With r2SCAN+rVV10, we obtain for a free-standing (-101) film of 8 cation layers cut from monoclinic (P21/c) HfO2 (with 3 NH3 taken up on each face per 35 Å² cell) (remark: not checked against measurements; some molecules are loosely bound and turn easily; sensitive to the arrangement of H) an out-of-plane distance between metal-ion layers 1 and 2, numbered from the termination with the higher vacuum level of 1.896 Å, an out-of-plane distance between metal-ion layers 2 and 3, numbered from the termination with the higher vacuum level of 1.989 Å, an out-of-plane distance between metal-ion layers 3 and 4, numbered from the termination with the higher vacuum level of 1.982 Å, an out-of-plane distance between metal-ion layers 4 and 5, numbered from the termination with the higher vacuum level of 1.971 Å, an out-of-plane distance between metal-ion layers 5 and 6, numbered from the termination with the higher vacuum level of 1.977 Å and an out-of-plane distance between metal-ion layers 6 and 7, numbered from the termination with the higher vacuum level of 1.994 Å.

With r2SCAN+rVV10, we obtain for a free-standing (110) film of 7 cation layers cut from monoclinic (P21/c) ZrO2 (bare) (remark: not checked against measurements) an out-of-plane distance between metal-ion layers 1 and 2, numbered from the termination with the higher vacuum level of 1.850 Å, an out-of-plane distance between metal-ion layers 2 and 3, numbered from the termination with the higher vacuum level of 1.662 Å, an out-of-plane distance between metal-ion layers 3 and 4, numbered from the termination with the higher vacuum level of 2.086 Å, an out-of-plane distance between metal-ion layers 4 and 5, numbered from the termination with the higher vacuum level of 1.492 Å, an out-of-plane distance between metal-ion layers 5 and 6, numbered from the termination with the higher vacuum level of 2.252 Å and an out-of-plane distance between metal-ion layers 6 and 7, numbered from the termination with the higher vacuum level of 1.284 Å.

With r2SCAN+rVV10, we obtain for an unsupported (001) nanosheet comprising 6 cationic layers of t-Hf0.5Zr0.5O2 (P42/nmc) ((hkl) in the 3.6 × 3.6 × 5.2 Å cell setting, Hf/Zr ordered in alternate planes, 1×2 in-plane supercell, no adsorbates) (remark: not checked against measurements; it may have no barrier to the lower form; only metastable) a distance between cation planes 1 and 2, counting inward from the surface (average of top and bottom faces) of 2.639 Å, a distance between cation planes 2 and 3, counting inward from the surface (average of top and bottom faces) of 2.614 Å and a distance between cation planes 3 and 4, counting inward from the surface (average of top and bottom faces) of 2.605 Å.

With r2SCAN+rVV10, we obtain for a freestanding anatase (I41/amd) TiO2 (112) slab with 3 cation layers (uncovered surfaces) (remark: not checked against measurements) a distance between cation planes 1 and 2, counting inward from the surface (average of top and bottom faces) of 2.264 Å.